Calculated properties

formula, space group, functional, result
Ga1 Sb2 Zr6, P-62m, r²SCAN, bare Drude plasma energy 2.11 eV; minimum Drude plasma frequency over polarization directions 1.37 eV; energy of the lowest plasmon mode 16.67 eV; plasmonic quality factor −ε1/ε2 at 633 nm 0.19; solar absorptivity of the opaque material 46 %; T_vis of a 10 nm film 30 %
Mn2 Pu1, R-3m, r²SCAN, bare Drude plasma energy 2.74 eV; minimum Drude plasma frequency over polarization directions 2.62 eV; energy of the lowest plasmon mode 13.97 eV; plasmonic quality factor −ε1/ε2 at 633 nm 0.22; solar absorptivity of the opaque material 38 %; T_vis of a 10 nm film 20 %
Cu5 Si1, P-62m, r²SCAN, bare Drude plasma energy 7.24 eV; minimum Drude plasma frequency over polarization directions 6.76 eV; plasmonic quality factor −ε1/ε2 at 633 nm 1.0; solar absorptivity of the opaque material 28 %; T_vis of a 10 nm film 34 %; mean imaginary dielectric constant ε₂ due to interband transitions at wavelengths of 800 to 2500 nm 34
Ca1 In1 Mg2, Pmmn, r²SCAN, bare Drude plasma energy 3.75 eV; minimum Drude plasma frequency over polarization directions 3.23 eV; energy of the lowest plasmon mode 10.84 eV; plasmonic quality factor −ε1/ε2 at 633 nm 0.42; solar absorptivity of the opaque material 35 %; T_vis of a 10 nm film 21 %
S3 Zr2, C2/m, r²SCAN, bare Drude plasma energy 3.92 eV; minimum Drude plasma frequency over polarization directions 3.13 eV; energy of the lowest plasmon mode 20.14 eV; plasmonic quality factor −ε1/ε2 at 633 nm 0.47; solar absorptivity of the opaque material 53 %; T_vis of a 10 nm film 67 %
LaNiGeSi2, I4mm, r²SCAN, bare Drude plasma energy 4.40 eV; minimum Drude plasma frequency over polarization directions 2.34 eV; energy of the lowest plasmon mode 15.80 eV; solar absorptivity of the opaque material 41 %; T_vis of a 10 nm film 18 %; bandwidth of hyperbolic dispersion 0.00 eV
La6Ag3N2, I4/mmm, r²SCAN, bare Drude plasma energy 2.63 eV; minimum Drude plasma frequency over polarization directions 0.98 eV; energy of the lowest plasmon mode 10.53 eV; plasmonic quality factor −ε1/ε2 at 633 nm 0.48; solar absorptivity of the opaque material 43 %; T_vis of a 10 nm film 51 %
Ag2 Cu1 Zn8, C2/m, r²SCAN, bare Drude plasma energy 8.24 eV; minimum Drude plasma frequency over polarization directions 7.41 eV; energy of the lowest plasmon mode 11.32 eV; plasmonic quality factor −ε1/ε2 at 633 nm 1.1; solar absorptivity of the opaque material 20 %; T_vis of a 10 nm film 17 %
Ag1 Se2 Sn1, R-3m, r²SCAN, bare Drude plasma energy 4.80 eV; minimum Drude plasma frequency over polarization directions 4.46 eV; energy of the lowest plasmon mode 1.13 eV; threshold photon energy ħω_ib for interband absorption 1.12 eV; spectral width of the transmission window above the plasmon 0.00 eV; solar absorptivity of the opaque material 54 %
La4Ag3Ga2, P-3m1, r²SCAN, bare Drude plasma energy 2.65 eV; minimum Drude plasma frequency over polarization directions 2.44 eV; energy of the lowest plasmon mode 11.35 eV; plasmonic quality factor −ε1/ε2 at 633 nm 0.40; solar absorptivity of the opaque material 39 %; T_vis of a 10 nm film 27 %
Ti2Ni9Sb, P4/mmm, r²SCAN, bare Drude plasma energy 2.01 eV; minimum Drude plasma frequency over polarization directions 1.45 eV; energy of the lowest plasmon mode 15.19 eV; plasmonic quality factor −ε1/ε2 at 633 nm 0.06; solar absorptivity of the opaque material 37 %; T_vis of a 10 nm film 13 %
Au2 Na2 Si1, C2/c, r²SCAN, bare Drude plasma energy 4.34 eV; minimum Drude plasma frequency over polarization directions 2.89 eV; energy of the lowest plasmon mode 8.54 eV; plasmonic quality factor −ε1/ε2 at 633 nm 0.45; solar absorptivity of the opaque material 43 %; T_vis of a 10 nm film 38 %